r2SCAN+rVV10 predicts that NiZrTe2 (space group Cmce) has a magnitude of e²qQ/h at the Zr site of 34.9 MHz and a highest Zr NQR frequency of 10.1 MHz.

r2SCAN shifted to the HSE06 gap gives In(SeO3)(OH) (space group P-1) a RI at 589 nm (vibration direction 35° from b) of 1.81, a refractive index at 37° from [001] at a wavelength of 589 nm of 1.82 and a refractive index at 589 nm normal to the bc plane of 1.90.

r2SCAN+rVV10 predicts that In6BrCl5 (space group C2/m) has a volume per atom of 29.6 A^3/atom.

r2SCAN predicts that RhPt6Cu (space group C2/m) has a mean Bader charge on rhodium atoms of 0.29 e, a mean Bader charge on platinum atoms of -0.13 e and a mean Bader charge on copper atoms of 0.47 e.

r2SCAN gives molybdenum monoarsenide (space group P-6m2) a real part of the relative permittivity at 633 nm of 7.8 and an ε_2 at 633 nm of 17.

r2SCAN predicts that SrPd2Si (space group Cmcm) has a Pd 4d electron count per atom (filled states) of 9.4, an E_F-referenced center of mass of the occupied Pd 4d partial DOS of -3.53 eV, a Si 3p electron count per atom (filled states) of 3.1 and an E_F-referenced center of mass of the occupied Si 3p partial DOS of -3.51 eV.

r2SCAN predicts that CaBi(BF4)F6 (space group P21/c) has an electron density-of-states effective mass of 1.7 m_e, a N_C (300 K) of 5.4e+19 cm^-3, a ΔE to next CB of 0.22 eV, a hole mass of 28 m_e, a hole DOS effective mass of 15 m_e and a N_V (300 K) of 1.4e+21 cm^-3.

r2SCAN predicts that Rb2AgMg2F7 (space group I4/mmm) has an electron density-of-states effective mass of 0.82 m_e, a N_C (300 K) of 1.9e+19 cm^-3, a ΔE to next CB of 2.48 eV, a hole mass of 4.1 m_e, a hole DOS effective mass of 7.4 m_e and a N_V (300 K) of 5e+20 cm^-3.